DFT results

* Gd8MnAl7O24 in P-1: HSE06 formation enthalpy -3.3 eV/atom
* La3SnO6 in R-3, O vacancy defect (Vac_O): the study of a defect (r²SCAN, against HSE06's band edges) O vacancy formation energy under O-poor conditions with the Fermi level at mid-gap 0.72 eV
* Co4GaGe3 in R3, (11-20) surface: RPBE DFT-RPBE adsorption energy E_ads of H -0.28 eV
* Mg4Se3S in R3m: HSE06 calculated VBM–CBM gap 3.6 eV
* InAl4Sb5 in Imm2: r²SCAN+rVV10 magnetic moment 0.0 Bohr magnetons per atom
* TlAsO3 in R-3: r²SCAN+rVV10 formation enthalpy -1.3 eV/atom
* AgCdAlTe3 in C2221, carriers: holes: HSE06 with spin-orbit coupling where it matters, averaged at 300 K, over all directions average hole effective mass (HSE06) 0.59 m_e
* (11-21) C40 NbGe2 surface: RPBE (remark: on (11−21), next to Ge and Nb) activation barrier E_a for N2(ads) dissociation calculated with the RPBE functional 2.00 eV, dissociative adsorption barrier of gas-phase N2 (RPBE) 1.42 eV, RPBE dissociative adsorption energy of N2 (adjacent fragments) -0.34 eV, E_TS for N2 dissociation in RPBE 1.423 eV